Crystal  Space group  System  Functional  Lowest optical-branch frequency at the BZ center (negative for an imaginary mode) [cm-1]
Na2PtO2  Immm  +1.2% biaxial strain in the (001) plane  PBE  122.0
O3-lithium cobaltate  -  under biaxial strain of -1.5% in the (11$\bar{2}$0) plane  PET-MAD-S 1.6 (machine-learned potential)  241.4
Pb$_3$S$_2$Se  No. 71  ε = +1.5% along [100], all other strain components zero  PBEsol  27.16
Hg$_4$SSe$_2$Te  No. 156  -  PBEsol  16.23